Computed values

crystal & space group & case & functional & remark & result \\
\hline
cobalt disilicide & Fm-3m, no. 225 & diffusion of interstitial ruthenium & RPBE on r2SCAN geometries & not checked against measurements & migration barrier (in all three dimensions) 2.44 eV; solution energy at the highest saddle (against bulk Ru) 2.03 eV \\
dititanium nitride & P4$_{2}$/mnm, no. 136 & gold diffusing by the vacancy mechanism, on the Ti sublattice, in a pair with one Ti vacancy & DFT (r2SCAN) & not checked against measurements; activation energies built on it missed their lab check & migration barrier (along [001]) 2.39 eV; upper bound on the migration barrier (in all three dimensions) 2.78 eV; top of the highest hop in which the guest moves (above the lowest guest-vacancy pair) 1.00 eV \\